Compound, Space group, Case, Functional, Result
TaCoSi, F-43m, on the lattice of WCoSi, PBEsol, net spin moment 0.00 μB per atom
C10H12O8, P-1, at a pressure of 3 GPa, BLYP+D3, calculated E_g^dir 2.959 eV
C12H10Cl2HgN2O4, P-1, at 0.5 GPa, PBEsol+D3(BJ), calculated E_g^dir 2.049 eV
Cd2Zn2Se3Te, C2, -, HSE06, calculated bandgap energy 1.81 eV
Ni5GaP, P4/mmm, +1% biaxial strain parallel to (100), HSE06, calculated bandgap energy 0.00 eV
Zr2TiPd2Si3, Cmc2_1, using the Zr2TiCo2Si3 cell parameters, vdW-DF-C09, density of electronic states g(E) within roughly 0.4 eV on either side of the Fermi level 0.460 states/eV per atom
Ag4PbBi, F-43m, -, SevenNet-l3i5 (machine-learned potential), longitudinal acoustic velocity (polycrystalline average) 2.760 km s⁻¹; shear sound speed (polycrystalline) 1.037 km s⁻¹; Debye temperature Θ_D from the average sound velocity 124.5 K
Al2TeSe, P-3m1, -, BEEF-vdW, mean atomic volume 30.4 Å³/atom